Simulation summary

Fe4Ti2O9 (Cc, monoclinic) by r2SCAN+U → maximum local magnetic moment 3.91 Bohr magnetons, magnetic polarization J 0.00 T, E(lowest non-FM order) − E(FM) -71 meV per magnetic atom
Cu2ZnSnSeS3 (P1) by HSE06 hybrid DFT → valence band complexity factor N_v*K* from HSE06 1.5, minimum effective mass of holes over all directions at the HSE06 level 0.50 m0, largest principal hole effective mass (HSE06) 0.98 m0, minimum vertical separation between the two highest valence bands near the VBM (HSE06) 0.02 eV, assured hole complexity factor calculated with the HSE06 hybrid functional 1.5, assured hole density-of-states effective mass (HSE06) 0.95 m0